Calculated properties

Compound, System, Functional, Remark, Result
bcc W Σ9 (114)[1-10] symmetrical tilt grain boundary containing Ni, "replacing W, 1.17 solute atoms per nm²", PBEsol+SOC + Landauer transport, the same calculation in r2SCAN missed its lab check on pure metals' clean boundaries; the functionals differ widely on the added resistance; may not be converged, solute-induced increase in specific grain boundary resistance -0.040 fΩ m²; area-specific resistance 1.56 fΩ m²; mean electron reflectance 55.8 %; specific Landauer conductance (per unit area) 0.3572 ×10¹⁵ S/m²
the reaction SiH3CH3* → CH3* + SiH3* on Ni-terminated δ-Ni2Si(100) (axes b < a < c) precovered with 5.7 CO per nm², 1.05 nm² cell, harmonic transition-state theory on r2SCAN+rVV10//rev-vdW-DF2, "the same calculation in rev-vdW-DF2 missed its lab check on clean surfaces' barriers; the layer rearranges into a higher form than its reference, and a lower one may exist; only an estimate, as no saddle converged", "log10(k1/s⁻¹), forward step, T = 200 °C -7.4; log10(k1/s⁻¹), forward step, T = 300 °C -4.0; log10(k1/s⁻¹), forward step, T = 400 °C -1.6; log10 of the site-normalized backward rate constant in s⁻¹ at unit coverages, 300 °C -1.1; common logarithm of the reaction probability per surface collision from the gas phase at 300 °C, layer blocking not included -6.7"
low-cristobalite SiO₂(101) (single-silanol coverage: 4.9 nm⁻²), "band of the C-O stretch of O bonded to C and Hf (mixed with the Hf-O stretch of O bonded to C and Hf; one mode per cell) at the reacting site after the step O-HfCl3* + tBuOH → O-HfCl2(OtBu)* + HCl (earlier: HfCl4 binds at O-H and loses Cl as HCl), lateral cell size 1.6 nm²", r2SCAN+rVV10, the product may have lower forms, avg. bond length (stretching bonds) 1.454 angstrom; longitudinal Cartesian force constant between the bonded atoms 11.6 eV/Å²; portion of the band attributable to the stated motion 55 %
gaseous InMe(iBu), name: isobutyl(methyl)indium, G0W0@ωB97X-D3(BJ)//ωB97X-D3(BJ), not checked against measurements, "ionisation energy of occupied level 13, counted from the highest, degenerate levels grouped 18.4 eV; ionisation energy of occupied level 14, counted from the highest, degenerate levels grouped 21.4 eV; ionisation energy of occupied level 15, counted from the highest, degenerate levels grouped 22.3 eV; ionisation energy of occupied level 16, counted from the highest, degenerate levels grouped 23.8 eV; ionisation energy of occupied level 17, counted from the highest, degenerate levels grouped 25.2 eV"